First-principles data

## PdFe8Pt3 (space group P2/m, No. 10)
OFR2 results
electronic DOS in a window of about ±0.4 eV centered on the Fermi energy: 0.867 states/eV per atom
spin polarization near the Fermi level: -49.67 %
maximum site-projected spin moment: 2.874 μB

## Mg2ScPd3 (space group P4/mmm, No. 123)
PET-OMat-S (machine-learned potential) results
C44: 46.55 GPa
Poisson's ratio (Hill): 0.375

## WRuCu (space group I4mm), +2% biaxial strain in the (110) plane, other dimensions held
DFT (PBEsol) results
calculated E_gap: 0.00 eV

## Y5BSe4 (space group I4/m, No. 87)
r2SCAN+D3(BJ)-ATM results
electronic DOS in a window of about ±0.2 eV centered on the Fermi energy: 0.317 states/eV per atom